Task: estimate the GGA-PBEsol result for the band of the C-C stretch of CH3 bonded to C (mixed with the N-C stretch of CH3 bonded to N; one mode per cell) at the reacting site after the step N-Hf(NH2)(NEtMe)2* + NH3 → N-Hf(NH2)2(NEtMe)* + HNEtMe (earlier: Hf(NEtMe)4 binds at N-H and loses NEtMe as HNEtMe, then NH3 replaces the grafted group's NEtMe with NH2, releasing HNEtMe) on NH$_{2}$/NH-terminated β-Si$_{3}$N$_{4}$(0001) (6.0 NH$_{2}$ nm⁻², 6.0 NH nm⁻²) (1.5 nm² cell) (remark: the product may have lower forms).
Answer: avg. bond length (stretching bonds) 1.515 Å

Task: estimate the r2SCAN+rVV10 result for the band of the antisymmetric Si-C stretch of CH3 bonded to Si (mixed with the rock of CH3 bonded to Si; the lower in wavenumber of 2 such; one mode per cell) at the reacting site after the step SiMe3Cl → SiMe3* + Cl* on clean Si(100)-p(2×2) with buckled dimers (1.2 nm² cell) (remark: the product may have lower forms).
Answer: avg. bond length (stretching bonds) 1.874 Å, bond-parallel Cartesian force constant k$_{∥}$ between the two bonded atoms 13.9 eV/Å² and portion of the band attributable to the stated motion 53 %

Q: What does r2SCAN+rVV10 give for the band of the Hf-O stretch of O bonded to Ge and Hf (mixed with the Ge-O stretch of O bonded to Ge and Hf; one mode per cell) at the reacting site after the step Ge-O-H* + HfCl4 → Ge-O-HfCl3* + HCl (earlier: GeCl4 binds at O-H and loses Cl as HCl, then H2O replaces the grafted group's Cl with OH, releasing HCl (three times)) on α-cristobalite SiO2(101) with 4.9 single silanols per nm² (1.6 nm² cell) (remark: the product may have lower forms)?
A: The avg. bond length (stretching bonds) is 1.920 Å, the bond-parallel Cartesian force constant k$_{∥}$ between the two bonded atoms is 21.9 eV/Å² and the portion of the band attributable to the stated motion is 49 %.

Q: What does r2SCAN+rVV10 give for the band of the Hf-O stretch of OH bonded to Hf (mixed with the bend of OH bonded to Hf; 2 modes per cell) at the reacting site before the step O-H* + MoO2Cl2 → O-MoO2Cl* + HCl on amorphous HfO$_{2}$ surface carrying 6.7 × 10¹⁴ OH/cm² (1.2 nm² cell) (remark: one small patch, and a learned potential made the glass)?
A: The avg. bond length (stretching bonds) is 2.010 Å, the bond-parallel Cartesian force constant k$_{∥}$ between the two bonded atoms is 14.5 eV/Å² and the portion of the band attributable to the stated motion is 62 %.